Task: estimate the r2SCAN+rVV10 result for cubic Na(100) on top of hexagonal MoP(10-11).
Answer: ideal work of separation (W_sep) 1.39 J m-2, minimum distance across the interface d_min 2.75 angstrom and contact potential -1.75 eV

Q: What does r2SCAN+rVV10 with HSE06 band edges give for R-3m NaLuS2(10-14) on Fm-3m CaF2(110), fit 2?
A: The VBO (NaLuS2 relative to CaF2) is 4.50 eV and the CBO (NaLuS2 relative to CaF2) is -1.75 eV.